Simulation summary

| Compound | Case | Functional | Length of the shortest bond between central Se and ligand O [angstrom] | Longest Se–O distance from the central atom to a ligand [angstrom] | Angle subtended at Se by two O atoms [degrees] |
|---|---|---|---|---|---|
| gaseous Se(OH)(OtBu)⁻ | doublet, anion of: (tert-butoxo)(hydroxo)selenium | ωB97X-D3(BJ) | 1.987 | 2.026 | 160 |